formula & theory & remark & Au self-interstitial migration energy along [22-1] [eV] \\
\hline
diffusion of Au atoms along a Σ9 (114)/[1-10] symmetric tilt grain boundary in FCC Au & r2SCAN & this method missed its lab check; may depend on the cell's width & 0.35 \\